| Crystal | Symmetry | Functional | Enthalpy of formation [eV per atom] |
|---|---|---|---|
| LiIrGe4 | I4/mcm | r²SCAN+rVV10 | -0.26 |